{"formula": "C in bcc Mo (at the Σ3 (110) twist GB)", "case": "interstitial site, solute coverage 1.19 atoms/nm²", "xc": "r2SCAN", "nearest-neighbour C–Mo spacing (minimum) [Å]": 2.04, "Bader charge on the carbon solute [e]": -1.56, "dilation normal to the GB plane relative to the clean GB [Å]": 0.06}